Calculations on a neutral Te vacancy (3-fold site) in BiTeO4 [Cc] (24-atom cell) with LAK yield a computed largest spacing between adjacent energy levels near the Fermi level of 1.482 eV and a computed highest occupied to lowest unoccupied eigenvalue gap of 0.543 eV.
With evGW0@PBEsol, we obtain for a Te atom occupying a Se lattice site (Te$_{\mathrm{Se}}$) in MgCd$_{2}$SSe$_{2}$ [Cmc2$_{1}$] (1 in every 12 substituted) a computed largest spacing between adjacent energy levels near the Fermi level of 2.234 eV and a computed highest occupied to lowest unoccupied eigenvalue gap of 2.234 eV.
In experiments on YTiO3 (Pnma), the band gap is 1.0 eV (orthorhombic perovskite, Mott gap) and the ordered moment is 0.77 μB (powder, for Ti, low temperature, neutron diffraction). Calculations on perovskite YTiO3 [Pnma] with HSE06 yield a computed largest spacing between adjacent energy levels near the Fermi level of 2.837 eV, a computed highest occupied to lowest unoccupied eigenvalue gap of 2.146 eV and a maximum atom-resolved spin moment of 0.733 μ_B.
With HSE06, we obtain for an In atom occupying a Mn lattice site (In$_{\mathrm{Mn}}$) in TlCuMnSe$_{2}$ [I$\bar{4}$m2] (1 in every 5 substituted) (remark: not the ground state; doubtful: the moment doesn't fit the electron count, so bands are partly filled on this k-mesh) a computed largest spacing between adjacent energy levels near the Fermi level of 0.641 eV, a computed highest occupied to lowest unoccupied eigenvalue gap of 0.000 eV, a total spin moment m$_{s}$ of the cell of 19.25 μ_B and a maximum atom-resolved spin moment of 4.386 μ_B.
With HSE06, we obtain for GeF$_{2}$ [P2$_{1}$2$_{1}$2$_{1}$] a computed largest spacing between adjacent energy levels near the Fermi level of 5.190 eV and a computed highest occupied to lowest unoccupied eigenvalue gap of 5.190 eV.
With HSE06, we obtain for Sn substituting for Ga in AgGa2AsSe2 [I-4m2] (1 in 10) (remark: doubtful: a hybrid seldom loses a moment, so this one has probably kept a false state from its start) a computed largest spacing between adjacent energy levels near the Fermi level of 0.647 eV, a computed highest occupied to lowest unoccupied eigenvalue gap of 0.000 eV, a total spin moment m$_{s}$ of the cell of 0.000 μ_B and a maximum atom-resolved spin moment of 0.000 μ_B.
Calculations on a neutral Se vacancy (V$_{\mathrm{Se}}$) (next to 3 K, 1 Sn and 2 Zr) in K$_{2}$SnZrSe$_{4}$ [P2/m] (cell size N$_{atoms}$ = 32) with SOGGA11-X (remark: doubtful: a hybrid seldom loses a moment, so this one has probably kept a false state from its start) yield a computed largest spacing between adjacent energy levels near the Fermi level of 1.999 eV, a computed highest occupied to lowest unoccupied eigenvalue gap of 1.999 eV, a total spin moment m$_{s}$ of the cell of 0.000 μ_B and a maximum atom-resolved spin moment of 0.252 μ_B.
With PBEsol, we obtain for a neutral Ir vacancy in Cs2IrOCl5 [Cmcm] (36-atom cell) a computed largest spacing between adjacent energy levels near the Fermi level of 0.580 eV and a computed highest occupied to lowest unoccupied eigenvalue gap of 0.000 eV.